DFT results

TlSe (I4/mcm), (101) face, 5.2 Å slab
functional: LDA
average nearest-neighbor distance: 2.725 Å
geometric slab thickness excluding atomic radii: 3.933 Å
shortest interatomic contact: 2.596 Å

CdKSb (P4/nmm), (100) face, 11.9 Å slab
functional: RPBE
specific surface energy: 0.31 J m-2

TlAgSe (Pnma), (010) face, 4.6 Å slab
functional: r2SCAN
average nearest-neighbor distance: 2.721 Å
geometric slab thickness excluding atomic radii: 3.637 Å
shortest interatomic contact: 2.569 Å

SbI3Cl5F3 (P1)
functional: PBE+D3(BJ)
volume: 29.9 Å³ per atom

Bi4AuSn4Cu (C2)
functional: PBE
bulk modulus: 50 GPa

GaAlO3 (R3)
functional: RPBE+D3
volume: 9.8 Å³ per atom

Sc3Ga2N5 (C2/m), (100) surface, 9.0 Å film
functional: PBEsol
average nearest-neighbor distance: 2.027 Å
geometric slab thickness excluding atomic radii: 7.870 Å
shortest interatomic contact: 1.889 Å

CuSe (F-43m), (110) face, 3.8 Å slab
functional: PBEsol
specific surface energy: 0.50 J m-2

A-type Y2O3
functional: HSE06@PBE
calculated E_gap: 5.90 eV
lab value: Y2O3 (Ia-3): band gap 5.6 eV (approximate value)

InAl2N3 (Cmc21), (110) surface, 4.9 Å film
functional: PW91
ionization potential (IP): 4.86 eV

LiNbO3-type TaLiO3, (11-20) face, 10.4 Å slab
functional: r²SCAN+rVV10
ionization potential (IP): 7.25 eV

CoAl, (110) film, about 8 Å thick, with Ga for the outermost Al
functional: PBE
density of states within about 0.2 eV of the Fermi energy: 0.750 states/eV per atom

half-Heusler BiPtLu
functional: PET-OMat-S (machine-learned potential)
ΔE_f: -0.98 eV atom⁻¹

Sn2CaMg2S5 (I4/mmm), (100) face, 6.0 Å slab
functional: PBE
average nearest-neighbor distance: 2.643 Å
geometric slab thickness excluding atomic radii: 4.076 Å
shortest interatomic contact: 2.430 Å

Al2CuNi (P4/mmm), (110) face, 6.2 Å slab
functional: PBEsol
remark: doubtful: it includes the strain energy of another functional's geometry
specific surface energy: 1.75 J m-2

NbTiC (P3m1), (11-20) face, 6.1 Å slab
functional: PBEsol
specific surface energy: 3.07 J m-2